DFT results

## Ba2ZnGe2O7 (space group P-421m, No. 113), lanthanum on the barium site (La(Ba))
r2SCAN with HSE06 band edges results
remark: further charges may be stable
(+1/-1) level relative to the valence band maximum: 4.26 eV
(+1/-1) level's depth below the conduction band minimum: 0.78 eV

## ordered Ga0.75Al0.25Sb (space group P-43m, No. 215), magnesium on the aluminum site (Mg(Al))
DFT-HSE06 results
(0/-1) level relative to the valence band maximum: 0.02 eV
(0/-1) level's depth below the conduction band minimum: 1.04 eV

## LaYZn2As2O2 (space group P4mm, No. 99), carbon on the arsenic site (C(As)), site 1b at 0.5 0.5 0.8
DFT-HSE06 results
(0/-1) level relative to the valence band maximum: 0.01 eV
(0/-1) level's depth below the conduction band minimum: 1.56 eV

## SrMgP3O2N5 (space group P21/c, No. 14), nitrogen vacancy (V(N)), site 4e at 0.32 0.02 0.7
DD-RSH-CAM results
remark: further charges may be stable
(-2/-3) level relative to the valence band maximum: 6.72 eV
(-2/-3) level's depth below the conduction band minimum: 0.22 eV